DFT results

Compound	Space group	Case	Method	Remark	Result
WO₂F₂_ads → WOF₂_ads + O_ads on silicon-terminated tetragonal WSi₂(112)	-	-	RPBE//rev-vdW-DF2	this method puts whole depositions too far uphill; the surface itself rearranges	reaction energy at infinite separation of the adsorbed species 1.03 eV
Σ11 (332)[1-10] symmetric tilt grain boundary in CsCl-type IrAl	-	-	r²SCAN	not checked against measurements	GBE 1.364 J m-2; V_exc per unit area 0.60 angstrom
SnO₂ (P42/mnm) doped on the Sn site at an atomic ratio Nb/(Nb + Sn) = 2.08% (5.7×10²⁰ cm⁻³)	-	neutral dopants in a periodic supercell, undoped r2SCAN lattice parameters, without SOC	TASK on r²SCAN geometries	not checked against measurements; dopant states pin the Fermi level, so the carrier count is an estimate	mean energy of the second-lowest Nb d level in the conduction band (above the valence band edge) 3.41 eV; bottom of the second-lowest Nb d level in the conduction band (above the valence band edge) 3.40 eV; top of the second-lowest Nb d level in the conduction band (above the valence band edge) 3.42 eV; filling of the second-lowest Nb d level in the conduction band 4 %; share on Nb of the second-lowest Nb d level in the conduction band 70 %
H interstitial in low-density amorphous InGaZnO₄ (5.24 g/cm³)	-	168-atom model no. 3	HSE06 + transition-state theory with r²SCAN prefactors	a learned potential made the glass; the activation energy is too high, to judge by measurements	E_a from an Arrhenius fit of the defect diffusivity over 100–400 °C, charge state +1 1.16 eV; log10 of the frequency factor D_0 for diffusion in cm²/s, charge +1, 100–400 °C -2.6
a-InGaZnO (In:Ga:Zn = 10:1:1) with one O atom replaced by N	-	local environment of the original O: three In–O bonds (2.08, 2.11, 2.52 Å), one Zn–O bond (2.09 Å)	HISS	a learned potential made the glass; not checked against measurements, and a related check on crystals missed; a single hole may be bound too weakly; one site in one model; may include the glass's own relaxation	effective Hubbard correlation energy U of the defect -0.28 eV
the reaction Al(CH3)3Cl* + MoCl4* → Al(CH3)2Cl* + Mo(CH3)Cl4* on Mo(321)	-	-	harmonic transition-state theory on RPBE//rev-vdW-DF2	the barrier may be far too high, as the path may not begin at the reactant's lowest pose; only an estimate, as no saddle converged; further bonds break past the saddle	log10 of the forward rate constant in s⁻¹ at 200 °C, per site at unit coverages -5.3; log10 of the forward rate constant in s⁻¹ at 300 °C, per site at unit coverages -2.2; log10 of the forward rate constant in s⁻¹ at 400 °C, per site at unit coverages 0.0; log10 of the reverse rate coefficient in s⁻¹ per surface site at 300 °C, for unit coverages of the reacting species -5.2
Cl-segregated Cu(111)/Ru(0001) coincidence interface	-	substituting on the most open Cu site, one solute atom per 0.72 nm², matched at 13:12 surface cells, rotated by 16.1°, Ru strained by -2.7% and -2.7%	r²SCAN	not checked against measurements; an idealized interface, with no sites tried inside the Ru	segregation energy ΔE_seg from a bulk Cu substitutional site (negative if bound) -0.47 eV
gas-phase reaction WCl5(py) → WCl5 + pyridine	-	py: pyridine	r²SCAN-D4//PBE0-D3(BJ)	this method missed its lab check; spin-orbit coupling is treated only roughly	bond dissociation enthalpy at 298 K 118.5 kJ/mol
amorphous indium gallium zinc oxide with an atomic ratio of In:Ga:Zn = 3:1:2	-	Ga atom (bonded to 4 O; 3.42 Å from the defect) at an O vacancy holding two H (charge +2; as one H on metal and a hydroxyl; the missing O was bonded to 4 In; nearest metals In at 2.0 Å, In at 2.2 Å, In at 2.3 Å, In at 2.5 Å and Ga at 3.5 Å)	HSE06 on r²SCAN geometries	such values missed their lab check; a learned potential made the glass; includes a lasting rearrangement of the glass	⁷¹Ga quadrupolar coupling constant C_Q 26.9 MHz
ZrO2	P42/nmc	Mo on Zr's site	HSE06	-	E_ZPL (electron capture, initial charge +2) 2.96 eV; relaxation energy for electron capture in charge state +2 1.06 eV; average phonon energy for electron capture in charge state +2 91 meV; lower limit of the Huang-Rhys parameter for electron capture at q = +2 11.7; classical ΔE_b for nonradiative electron capture at charge +2 0.85 eV; E_em (radiative e⁻ capture, initial charge +2) 1.90 eV
ZrN	Fm-3m	free-standing 1.19 nm thick (111) film, 9 atomic layers, both faces Zr-terminated	r²SCAN	this method missed its lab check on elements' work functions; magnetic here, unlike the bulk, perhaps spuriously	WF 4.15 eV
S at the coincidence interface of Rh(111) with bcc Ta(110)	-	most stable site, one solute atom per 0.75 nm², matched at 6:5 surface cells, rotated by 19.5°, Ta strained by -0.4% and -2.4%	r²SCAN	an idealized interface, with no sites tried inside the Ta	shortest S–Rh interatomic distance involving the solute 2.28 angstrom; shortest S–Ta interatomic distance involving the solute 2.46 angstrom; atoms-in-molecules (AIM) charge of the S solute atom -0.55 e; atomic volume of the S solute (Voronoi) 12.7 Å³
reaction Rh(C2H4)2(Cp)* → Rh(C2H4)(Cp)* + C2H4* on Rh(111) precovered with 5.1 H per nm²	-	supercell area of 1.57 nm²	optB88-vdW//rev-vdW-DF2	the same calculation in rev-vdW-DF2 missed its lab check on clean surfaces' barriers; a lower path, on which other bonds change too, may exist; only an estimate, as no saddle converged	activation barrier relative to the adsorbed reactant 1.05 eV; E_TS(covered) − E_TS(clean), both relative to the gas phase -0.39 eV
OH-covered Cu₂O(100) (5.6 bridging OH per nm²), a model for native Cu oxide	-	reaction Ti(NMe2)4 → Ti(NMe2)3* + NMe2* (with further changes of bonds; Ti(NMe2)4 = tetrakis(dimethylamido)titanium), 1.43 nm² periodic slab, gas held at 10 Pa	transition-state theory on rev-vdW-DF2//r²SCAN+rVV10	this method missed its lab check on sticking probabilities; with estimated vibrations	log10 of the rate constant from the adsorbed state in s⁻¹ at 250 °C 3.1
reaction Cu(dmap)2* + H* → Cu(dmap)* + Hdmap* on Cu(111)	-	Hdmap: 1-dimethylamino-2-propanol, dmap: 1-dimethylamino-2-propoxide	RPBE//rev-vdW-DF2	this method puts whole depositions too far uphill	reaction energy at infinite separation of the adsorbed species -0.28 eV
metal-ferroelectric-metal stack of (001)-oriented P4mm BaTiO₃ and V(001) electrodes at zero bias	-	ferroelectric thickness 17 cation layers, TiO₂ terminal planes, bcc vanadium contacts strained to match the film, ideally abrupt interfaces, one domain	RPBE on r²SCAN+rVV10 geometries	the same calculation in r2SCAN+rVV10 missed its lab check; the electrode is strained by up to 5.9%; carriers spilled into the film in r2SCAN+rVV10, so barriers and fields reflect a pinned band edge, not the interface; includes any change in the interface's bonding	electron barrier change ΔΦ_n upon polarization switching (away from the electrode minus toward it) 0.21 eV
amorphous indium gallium zinc oxide with an atomic ratio of In:Ga:Zn = 4:1:1	-	Zn atom (neighbours O at 2.00, 2.01, 2.07, 2.11 and 2.16 Å; nearest metal In at 2.81 Å), non-defective cell, melt-quench realization 3	HSE06 ΔSCF on r²SCAN geometries	not checked against measurements; a learned potential made the glass	Zn 2p core-level binding energy shift relative to the Zn average in the defect-free film 0.05 eV
H + MoCl₅ → HCl + MoCl₄ (abstraction, gas phase)	-	-	transition-state theory with Eckart tunneling on ωB97M-V//ωB97X-D3(BJ)	not checked against measurements	common logarithm of the limiting high-pressure reaction probability per collision at 100 °C -2.7; common logarithm of the limiting high-pressure reaction probability per collision at 200 °C -2.5; common logarithm of the limiting high-pressure reaction probability per collision at 300 °C -2.4; common logarithm of the limiting high-pressure reaction probability per collision at 400 °C -2.3
Hf	P63/mmc	O migration by the interstitial mechanism, in the fastest direction, nearly isotropic	r²SCAN + harmonic transition-state theory	this method missed its lab check on diffusivities	log10 diffusivity (m²/s, T = 100 °C) -36.3; log10 diffusivity (m²/s, T = 400 °C) -22.9; log10 diffusivity (m²/s, T = 800 °C) -16.6; diffusion activation energy Q (from the slope of the Arrhenius plot at 400 °C) 2.23 eV; base-10 logarithm of the Arrhenius prefactor for diffusion in m²/s at 400 °C -6.2
one Pb atom on free-standing pristine monolayer 1H-WS2	-	where it lands, in a periodic sheet of 81 atoms	HSE06+rVV10 on r²SCAN+rVV10 geometries	-	HOMO energy relative to the vacuum level on the atom's side -4.55 eV; LUMO level, with the atom-side vacuum level as zero -3.70 eV
4-atom Mo cluster on hydroxylated monoclinic HfO2(-111), with 2.3 terminal OH and 2.3 bridging OH per nm²	-	most stable structure located, not reacted with the substrate	PBEsol	the same calculation in r2SCAN+rVV10 missed its lab check; may include a change of the surface itself; rests on an intact structure that is metastable against reacting with the surface; a cluster reacted with the surface in this method	single-atom removal energy, referenced to an isolated adatom on the surface 3.58 eV
gaseous ReO(NH2)⁻	-	anion of: amidooxorhenium	ωB97M-V//ωB97X-D3(BJ)	a ground state's spin is unsure	multiplicity of the most stable spin state 2
4H-SiC	P63mc	Li on C's site, 4H polytype, quasi-cubic (k) C site, charge +3, Li relaxed off the site, like an interstitial beside a vacancy	PBEsol	from a small supercell, whose images affect the defect strongly	distance r(Li–Si) to the 3rd–5th nearest Si (counting atoms neighbouring Li or its initial position) 2.36 angstrom; radial force constant for the 3rd to 5th shortest Li–Si contacts (counting Si atoms neighbouring Li or its unrelaxed site) 3.5 eV/Å²; Li–Si distance (6th nearest Si among the neighbors of Li and of its original site) 2.38 angstrom; k_stretch(Li–Si) for the 6th closest Si to Li among those adjacent to it or to its initial site 3.1 eV/Å²; Li–Si distance (7th nearest Si among the neighbors of Li and of its original site) 3.68 angstrom; k_stretch(Li–Si) for the 7th closest Si to Li among those adjacent to it or to its initial site -0.1 eV/Å²
transition state of the gas-phase silylation Ru(C2H5)Cp(CO)2 + SiH4 → Ru(SiH3)Cp(CO)2 + C2H6	-	on the singlet potential energy surface	ωB97X-D3(BJ)	-	magnitude of ν_imag 168 1/cm; length of the additional Ru-H bond between the two reactants 1.57 angstrom; MBO of the extra Ru–H bond between the two reactants 0.58; Hirshfeld charge of the first reactant fragment 0.06 e
BaHg	Pm-3m	r2SCAN structure	HSE06 + Boltzmann transport with a constant relaxation time	the same calculation in r2SCAN missed its lab check on Hall coefficients for a constant mean free path; the mean Hall coefficient's sign depends on the scattering that is assumed	ordinary Hall coefficient R_0 in the weak-field limit at 295 K (negative for electron-like carriers) -0.262 ×10⁻¹⁰ m³/C
OH-terminated amorphous SiO₂ (4.1 OH nm⁻²)	-	band of the C-H stretch of CH bonded to two C and Hf (5 modes per cell) at the reacting site before the step O-H* + O-Hf(C5H5)(NMe2)2* → (O)2Hf(C5H5)(NMe2)* + HNMe2 (earlier: HfCp(NMe2)3 binds at O-H and loses NMe2 as HNMe2), 1.5 nm² surface cell	PBEsol	such values missed their lab check in r2SCAN+rVV10; one small patch, and a learned potential made the glass	intensity-weighted centroid of the harmonic frequencies 3151 1/cm
anosovite-type Ta₃N₅	-	point defect O_N, 8f Wyckoff site, 3 Ta neighbours, mean distance 2.01 Å	DD-RSH-CAM + a hydrogenic model with r²SCAN's band mass	this method missed its lab check	ε(+1/0) − E_v 2.30 eV; E_c − ε(+1/0) 0.00 eV
clean TiN(100)	-	MoO2Cl2 adsorbed on a full inhibitor layer of acetylacetone (enol) (bound by Hacac → C5H7O2* + ½ H2; 3.4 per nm²), 1.78 nm² periodic slab, gas held at 10 Pa	transition-state theory on rev-vdW-DF2//r²SCAN+rVV10	not checked against measurements; the adsorbed precursor is ionized, so this holds only at about one per cell; with estimated vibrations	log₁₀ of the equilibrium fractional surface coverage of the undissociated molecule at 400 °C, reactions excluded -6.8
S-for-Pt substitution in a freestanding 1T-phase PtS₂ monolayer	-	-	r²SCAN+rVV10	not checked against measurements	formation energy when neutral (from α-S and fcc Pt) 2.74 eV; neutral defect formation energy (Pt-rich) 3.29 eV; neutral defect formation energy (S-rich) 1.64 eV
bond-breaking step that turns adsorbed CH₃Cl into adsorbed CH₃ plus chlorine adatom on Al/Sc-terminated Al₃Sc(111)	-	-	harmonic transition-state theory on optB88-vdW//rev-vdW-DF2	the same calculation in rev-vdW-DF2 missed its lab check on barriers	log10(k_f/s⁻¹) at 200 °C 9.0; log10(k_f/s⁻¹) at 300 °C 9.8; log10(k_f/s⁻¹) at 400 °C 10.4; log10 of the reverse rate coefficient in s⁻¹ per surface site at 300 °C, for unit coverages of the reacting species -5.1; log10 of the reaction probability per gas-surface collision at 300 °C -0.3
bond-breaking step that turns adsorbed AlF₂I into adsorbed AlFI plus fluorine adatom on Al/Ni-terminated NiAl(110)	-	-	harmonic transition-state theory on rev-vdW-DF2	this method missed its lab check on barriers	log10 of the reverse rate coefficient in s⁻¹ per surface site at 300 °C, for unit coverages of the reacting species 12.5; log10 of the reaction probability per gas-surface collision at 300 °C 0.0
SiF₃N(CH₃)₂* → SiF₂N(CH₃)₂* + F* on the Si-terminated CoSi₂(111) surface	-	-	r²SCAN+rVV10//rev-vdW-DF2	not checked against measurements	reaction energy at infinite separation of the adsorbed species -0.90 eV